Calculated properties

| formula | space group | system | method | strong-absorption edge at α = 10 × 10⁴ cm⁻¹ [eV] | R at 589 nm [%] | refractive index at a wavelength of 589 nm | extinction coefficient k at 589 nm | refractive index at a wavelength of 193 nm | extinction coefficient k at 193 nm |
|---|---|---|---|---|---|---|---|---|---|
| GaNaTe2 | P-4m2, no. 115 | +1% (001) biaxial strain | r²SCAN | 2.649 | 23.12 | 2.843 | 0.150 | 1.763 | 2.121 |